According to RPBE//rev-vdW-DF2, the reaction Al(CH3)2ClF* → Al(CH3)2F* + Cl* on Al-terminated Al3Ta(110) (remark: this method puts whole depositions too far uphill) has a ΔE of reaction with adsorbates at infinite separation of 0.24 eV.